compound, space group, theory, remark, mean electronic relative permittivity, mean lattice thermal conductivity at 300 K [W/(m K)], mean lattice thermal conductivity at 300 K with a single isotope of each element [W/(m K)], long-wavelength refractive index (mean over directions)
P1 Pd1 Sc1, No. 216, GGA-PBEsol, doubtful, 16.15, 13.48, 14.41, 4.019